Calculated properties

| crystal | space group | theory | calculated minimum direct band gap [eV] |
|---|---|---|---|
| LiIO3 | P63 | AM05 | 2.827 |